O in the Σ5 (001) twist grain boundary of FCC Rh, optimal segregation site, A = 0.72 nm² per solute atom by r2SCAN → distance from the O solute to the nearest Rh atom 1.97 Å, Bader charge of the O solute -0.85 e, Voronoi volume of the O solute 13.3 Å3